[PBE0-D3(BJ)//ωB97X-D3(BJ)] gas-phase ion-pair formation e⁻ + AlMe(vinyl) → AlMe⁺ + C2H3⁻ + e⁻ (remark: not checked against measurements): thermochemical threshold energy at 0 K = 9.44 eV
[HSE06] low quartz (SiO₂), As_{Si}-C_{O}, charge 0, spin 1/2, about C1 symmetry, nucleus: As with 2 O at 1.79 to 1.80 Å and 1 C at 1.89 Å, part of the defect, 1.89 Å from the atom with the most spin: quadrupole coupling eQVzz/h of ⁷⁵As = -301 MHz, field-gradient asymmetry η = 0.29, net spin on the atom (in its Voronoi cell) = 0.020 electrons, net s spin on the atom (in its PAW sphere) = -0.001 electrons, net p spin on the atom (in its PAW sphere) = -0.012 electrons, net d spin on the atom (in its PAW sphere) = 0.010 electrons